DFT results

CdZn2O3 (P63mc), neutral O vacancy (next to 3 Cd and 1 Zn), 48-atom cell, from the pure elements / DFT (r2SCAN) / formation enthalpy: 2.29 eV
nickel diarsenide (P-1, #2), neutral Ni vacancy defect (VNi), in the nickel-rich limit, using a cell of 30 atoms / DFT-PBE (remark: doubtful: it includes the strain energy of another functional's geometry) / formation enthalpy: 1.37 eV
As2Li2Mg3S (P4/mmm, #123), neutral As vacancy defect (VAs), 32-atom supercell, elemental reference states / PET-OMat-S (machine-learned potential) / formation enthalpy: 1.78 eV
ordered CuIn0.5Al0.5Se2 (I-4, #82), neutral In vacancy defect (VIn), 32-atom supercell, elemental reference states / DFT-PBE / formation enthalpy: 2.30 eV